Computed values

When In₂B₂Al₃As₇ (space group R3m, no. 160) ((0001) plane strained biaxially by -2%) is calculated with r2SCAN meta-GGA, the strain normal to the (0001) plane is 0.949 %.
When Ga₂AlN₃ (space group P3m1, no. 156) ((0001) plane strained biaxially by -1%) is calculated with HSE06 hybrid DFT, the strain normal to the (0001) plane is 0.472 %.
When InGa₂Al₃N₆ (space group P3m1, no. 156) ((0001) plane strained biaxially by -2.25%) is calculated with DFT (PBEsol), the strain normal to the (0001) plane is 1.214 %.
When LiCa₂AgCl₆ (space group R3, no. 146) ((0001) plane strained biaxially by -1%) is calculated with HSE06 hybrid DFT, the strain normal to the (0001) plane is 0.912 %.
When Bi₃SbS₂Te₄ (space group R3m, no. 160) ((0001) plane strained biaxially by -3.6%) is calculated with HSE06+D3, the strain normal to the (0001) plane is 3.693 %.
We ran r2SCAN+D3(BJ) on TaMo3Se8 (space group P-6m2) (-0.8% biaxial strain in the (0001) plane) and found that its strain normal to the (0001) plane is 0.321 %.
We ran HSE06 hybrid DFT on Cd3Zn3Se5Te (space group P3m1) (+1.6% biaxial strain in the (0001) plane) and found that its strain normal to the (0001) plane is -1.121 %.
When TaSiC₂ (space group P3m1, no. 156) ((0001) plane strained biaxially by -0.8%) is calculated with r2SCAN meta-GGA, the strain normal to the (0001) plane is 0.516 %.
We ran r2SCAN+D3(BJ) on WMoSSe₂Te (space group P3m1, no. 156) ((0001) plane strained biaxially by +2%) and found that its strain normal to the (0001) plane is -0.948 %.
When α-AgGaO2 (space group R-3m) (+1.5% biaxial strain in the (0001) plane) is calculated with HSE06 hybrid DFT, the strain normal to the (0001) plane is -0.508 %.
When Zr3TaC2N2 (space group R-3m) (-1% biaxial strain in the (0001) plane) is calculated with r2SCAN meta-GGA, the strain normal to the (0001) plane is 0.685 %.
When Ni₂Mo₃O₈ (space group P6₃mc, no. 186) ((0001) plane strained biaxially by -2%) is calculated with r2SCAN meta-GGA (remark: doubtful: this method may have relaxed the cell to another structure than the given one), the strain normal to the (0001) plane is 2.141 %.
When B5PAs3Sb (space group R3m) (+0.5% biaxial strain in the (0001) plane) is calculated with r2SCAN meta-GGA, the strain normal to the (0001) plane is -0.110 %.
When Ir2AgCu3Al2 (space group R3m) (+1% biaxial strain in the (0001) plane) is calculated with r2SCAN meta-GGA, the strain normal to the (0001) plane is -0.566 %.
We ran HSE06 hybrid DFT on In₃Al₃P₂As₄ (space group P3m1, no. 156) ((0001) plane strained biaxially by -1.5%) and found that its strain normal to the (0001) plane is 0.807 %.
We ran r2SCAN meta-GGA on Ti₃NiS₆ (space group R-3, no. 148) ((0001) plane strained biaxially by -0.8%) and found that its strain normal to the (0001) plane is 0.413 %.